According to DD-r2SCANH with spin-orbit coupling, NaNb3O8 (space group P21/m, monoclinic) has an excess of the least direct gap over the band gap by DD-r2SCANH of 0.02 eV.
According to DD-r2SCANH with spin-orbit coupling, InAl2N3 (space group Cmc21, orthorhombic) has an excess of the least direct gap over the band gap by DD-r2SCANH of 0.00 eV.
At the DD-r2SCANH with spin-orbit coupling level, monoclinic Cu2GeS3 shows an excess of the least direct gap over the band gap by DD-r2SCANH of 0.00 eV.
According to DD-r2SCANH with spin-orbit coupling, K2ZnGe2O6 (space group C2221, orthorhombic) has an excess of the least direct gap over the band gap by DD-r2SCANH of 0.00 eV.
According to DD-r2SCANH with spin-orbit coupling, GaAl3As4 (space group I-43m) has an excess of the least direct gap over the band gap by DD-r2SCANH of 0.00 eV.
At the DD-r2SCANH with spin-orbit coupling level, LiAgTiF6 (space group P-31c, trigonal) shows an excess of the least direct gap over the band gap by DD-r2SCANH of 0.02 eV.
According to DD-r2SCANH with spin-orbit coupling, Zn2PN3 (space group Cmc21) has an excess of the least direct gap over the band gap by DD-r2SCANH of 0.80 eV.
According to DD-r2SCANH with spin-orbit coupling, Ba3Mo2O9 (space group R-3c, rhombohedral) has an excess of the least direct gap over the band gap by DD-r2SCANH of 0.03 eV.
According to DD-r2SCANH with spin-orbit coupling, stannite-type CuZn2InS4 has an excess of the least direct gap over the band gap by DD-r2SCANH of 0.00 eV.
At the DD-r2SCANH with spin-orbit coupling level, TiGeO4 (space group Cmmm, orthorhombic) shows an excess of the least direct gap over the band gap by DD-r2SCANH of 0.00 eV.
According to DD-r2SCANH with spin-orbit coupling, Mg2Cd3TeS4 (space group I-4m2) has an excess of the least direct gap over the band gap by DD-r2SCANH of 0.00 eV.
At the DD-r2SCANH with spin-orbit coupling level, P2Te4O13 (space group P21/c, monoclinic) shows an excess of the least direct gap over the band gap by DD-r2SCANH of 0.00 eV.